First-principles data

Task: estimate the r2SCAN result for tetragonal B4 Ce1 Rh4 in P42/nmc.
Answer: volume 11.8 Å3/atom

Task: estimate the r2SCAN result for Cu7Ag in P4/mmm.
Answer: computed electronic band gap 0.00 eV